Simulation summary

A neutral W-site vacancy (8-fold site) in MoW₂TaAs₆ (space group Cm, no. 8) (30-atom supercell, elemental reference states) was studied in MS-B86bl (remark: doubtful: it includes the strain energy of another functional's geometry), where its formation energy equals 2.08 eV.
The (001) face of ZnNi₂Y (space group Pmma, no. 51) (19.6 Å thick film) was studied in SG4 (remark: doubtful: it includes the strain energy of another functional's geometry), where its surface energy equals 1.06 J/m².
Within BEEF-vdW, the (010) face of scandium sesquitelluride (Sc₂Te₃) (space group Immm, no. 71) (17.3 Å thick film) is found to have a computed smallest direct gap of 0.466 eV.
Sn4Se4S (space group Cm) was studied in DFT (r2SCAN), where its density of states within about 0.4 eV of the Fermi level equals 0.410 states/eV per atom and its energy of mixing from Sn4S5 and Sn4Se5 in the I4/m structure equals 2.824 meV/atom.
Mo substituting for Pt in L12 TiPt3 (space group Pm-3m) (1 in 24) was studied in PET-OMAD-S (machine-learned potential), where its substitution energy equals 0.82 eV.
Neutral Li in an interstitial position in ZnFrAs (space group P6₃/mmc, no. 194) (24-atom supercell, elemental reference states) was studied in optB88-vdW (remark: doubtful: it includes the strain energy of another functional's geometry), where its formation energy equals 1.20 eV.
The (10-10) face of Pt₂Sc₃ (space group P-3m1, no. 164) (15.7 Å thick film) was studied in WC, where its work function equals 3.78 eV.
Within DFT-PBEsol, a (110) film of Sr4Mg3Zn2 (about 8 Å thick (on the ordered crystal's own axes), with In for the outermost Zn) is found to have a mean distance to the nearest neighbour of 3.080 Å, a height between the outermost atoms of 7.883 Å and a distance from a replaced site to the nearest atom of the rest of the film of 2.906 Å.
A Be atom occupying a B lattice site (site 3 of 5) in Ga₃B₅N₇As (space group R3m, no. 160) (20% Be-doped) was studied in rVV10, where its density of states within about 0.4 eV of the Fermi level equals 0.185 states/eV per atom.
Within hybrid DFT (HSE06), a (110) surface slab of ZnCd₂Se₃ (~8 Å slab cut parallel to {21-30} of the hexagonal parent structure, with S occupying the outermost Se sites) is found to have a computed smallest direct gap of 2.730 eV.
A neutral Cd-site vacancy (site 5 of 6) in ordered Mg₀.₂₅Cd₀.₇₅S₀.₇₅Te₀.₂₅ (space group Cm, no. 8) (calculated in a cell of 32 atoms) was studied in DFT (r2SCAN), where its mean outward shift of the defect site's first shell of neighbours equals -0.091 Å and its largest shift of a host atom equals 0.314 Å.
Within mBEEF, a Bi atom occupying a Si lattice site in Ti₃SiO₈ (space group P2/m, no. 10) (1/4 substitution) (remark: doubtful: it includes the strain energy of another functional's geometry) is found to have a substitution energy of 6.04 eV.
The (10-10) face of Ni₃CoNb₂ (space group P6₃/mmc, no. 194) (8.2 Å thick film) was studied in SevenNet-l3i5 (machine-learned potential), where its surface energy equals 1.72 J/m².
The (101) face of PdTb₂BaO₅ (space group P4/mbm, no. 127) (4.3 Å thick film) was studied in DFT-PBEsol, where its net magnetic moment equals 1.33 μB per atom.
Within hybrid DFT (HSE06), a Mo atom occupying a Zr lattice site (next to 3 Si and 4 Zn) in ZnZr₂Si (space group C2, no. 5) (1/14 substitution) is found to have a density of states within about 0.4 eV of the Fermi level of 0.452 states/eV per atom.
Pd₅FeSb (space group P4/mmm, no. 123) was studied in DFT (LDA), where its density of states within about 0.4 eV of the Fermi level equals 0.603 states/eV per atom and its largest spin moment on one atom equals 3.242 μB.
Within PET-MAD-S 1.6 (machine-learned potential), FrNa2SbS4 (space group I-42m) is found to have a formation energy of -0.99 eV per atom.
Within vdW-DF3-opt2, BiPd₆La (space group P4/mmm, no. 123) is found to have a density of states within about 0.4 eV of the Fermi level of 0.370 states/eV per atom.
Within hybrid DFT (HSE06), the (100) face of Pd₆MnMg (space group I4mm, no. 107) (7.8 Å thick film) is found to have a work function of 4.61 eV.
GaAuMg₆ (space group I4/mmm, no. 139) was studied in DFT-PBEsol, where its computed band gap equals 0.00 eV.
Within DFT (r2SCAN), neutral antisite Ni on the Sn sublattice in SnNiRhHf (space group F-43m, no. 216) (calculated in a cell of 32 atoms) is found to have a density of states within about 0.4 eV of the Fermi level of 0.690 states/eV per atom.
A neutral Ni vacancy (5-fold site) in Ni5Ge3 (space group P63/mcm) (32-atom cell, Ni-rich) was studied in DFT-PBEsol, where its formation energy equals 0.40 eV.
Within SCAN+rVV10, the (010) face of Sn₂CuAu₂Ni (space group Immm, no. 71) (8.3 Å thick film) is found to have a work function of 4.71 eV.
The (110) face of CoFe₂ (space group I4/mmm, no. 139) (9.9 Å thick film) was studied in DFT (r2SCAN), where its density of states within about 0.2 eV of the Fermi level equals 0.524 states/eV per atom, its spin polarisation near the Fermi level equals -53.85 % and its largest spin moment on one atom equals 3.078 μB.
BiGaPt₂Zr₂ (space group I-42d, no. 122) was studied in MS0 (remark: doubtful: it includes the strain energy of another functional's geometry), where its formation energy equals -1.04 eV per atom.
Within BEEF-vdW, Ni₃CoFe (space group Cmcm, no. 63) is found to have a net magnetic moment of 1.25 μB per atom.
Within HSE06+D3(BJ), ordered W₀.₇₅Mo₀.₂₅S₁.₂₅Te₀.₇₅ (space group P1, no. 1) is found to have a computed widest gap near the Fermi level of 1.148 eV and a computed gap between filled and empty levels of 1.148 eV.
A neutral In-site vacancy (site 3 of 5) in Ga₂In₅P₃As₄ (space group Cm, no. 8) (calculated in a cell of 42 atoms) was studied in DFT (r2SCAN), where its mean outward shift of the defect site's first shell of neighbours equals -0.234 Å and its largest shift of a host atom equals 0.403 Å.
Within SevenNet-0 (machine-learned potential), InNi₃Au (space group C2/m, no. 12) is found to have a volume of 14.2 Å³ per atom.
Cd6SSe4Te (space group Cm) was studied in DFT (r2SCAN), where its lattice constant a equals 16.11 Å, its lattice constant b equals 4.361 Å and its lattice constant c equals 10.36 Å.
Neutral antisite S on the Br sublattice in NaSO₂Br (space group P2₁/m, no. 11) (calculated in a cell of 30 atoms) was studied in DD-r2SCANH (remark: doubtful), where its computed widest gap near the Fermi level equals 3.114 eV.
Within DFT-PBEsol, a Sb atom occupying a Bi lattice site (site 2 of 2) in barium bismuth oxide (BaBiO₃) (space group P-1, no. 2) (1/6 substitution) is found to have a density of states within about 0.4 eV of the Fermi level of 0.041 states/eV per atom.